Simulation summary

U2Mo3Si4 in P21/c, (001) surface, ending in half a plane of Mo over U by r²SCAN => sphere-integrated magnetisation of the outermost molybdenum atoms 0.16 Bohr magnetons, sphere-integrated magnetisation of the outermost uranium atoms 2.42 Bohr magnetons
cubic Fe$_2$Sc in Fd-3m, (100) surface, terminated by a half layer of Fe, with Sc beneath by r²SCAN => sphere-integrated magnetisation of the outermost iron atoms 2.85 Bohr magnetons, sphere-integrated magnetisation of the outermost scandium atoms 0.60 Bohr magnetons
inverse Heusler NiFe$_2$Si, (100) surface, terminated by a half layer of FeSi, with FeNi beneath by r²SCAN => sphere-integrated magnetisation of the outermost iron atoms 3.13 Bohr magnetons, sphere-integrated magnetisation of the outermost nickel atoms 0.48 Bohr magnetons
hexagonal Co$_4$TbB in P6/mmm, (10-11) surface, terminated by a half layer of Tb, with Co beneath by r²SCAN (remark: 4f moments left out) => sphere-integrated magnetisation of the outermost cobalt atoms 1.89 Bohr magnetons
orthorhombic AlGdO$_3$ in Imma, (001) surface, terminated by a half layer of O, with O beneath by r²SCAN => sphere-integrated magnetisation of the outermost gadolinium atoms 6.83 Bohr magnetons
orthorhombic VFeO$_4$ in Cmcm, (001) surface, terminated by a half layer of Fe, with O beneath by r²SCAN+U => sphere-integrated magnetisation of the outermost iron atoms 3.74 Bohr magnetons
monoclinic RuMgCa$_2$O$_6$ in P2$_1$/c, (010) surface, O-terminated, with O beneath by r²SCAN => sphere-integrated magnetisation of the outermost ruthenium atoms 0.57 Bohr magnetons
zincblende CoN, (110) surface, terminated by a half layer of CoN, with CoN beneath by r²SCAN => sphere-integrated magnetisation of the outermost cobalt atoms 0.67 Bohr magnetons